Simulation summary

r2SCAN+rVV10 predicts that AgBrOPb (P4/nmm) has an electron density of states mass of 0.28 m_e, an effective density of conduction states at 300 K of 3.7e+18 per cm³, a distance to the next conduction band of 0.99 eV, a hole mass of 1.6 m_e, a hole density of states mass of 3.4 m_e and an effective density of valence states at 300 K of 1.6e+20 per cm³.

r2SCAN+U gives Ge2KO9V3 (P63/mmc) an electron density of states mass of 14 m_e, an effective density of conduction states at 300 K of 1.4e+21 per cm³, a distance to the next conduction band of its spin of 0.00 eV, a hole mass of 25 m_e, a hole density of states mass of 15 m_e and an effective density of valence states at 300 K of 1.4e+21 per cm³.

r2SCAN+rVV10 predicts that ordered RbNa0.5Li0.5S (Ibam) has an electron density of states mass of 0.32 m_e, an effective density of conduction states at 300 K of 4.6e+18 per cm³, a distance to the next conduction band of 0.61 eV, a hole mass of 2.1 m_e, a hole density of states mass of 3.2 m_e and an effective density of valence states at 300 K of 1.4e+20 per cm³.

r2SCAN+rVV10 predicts that Cl6LaMgRb (P-31c) has an electron density of states mass of 45 m_e, an effective density of conduction states at 300 K of 7.7e+21 per cm³, a distance to the next conduction band of 0.00 eV, a hole mass of 13 m_e, a hole density of states mass of 20 m_e and an effective density of valence states at 300 K of 2.3e+21 per cm³.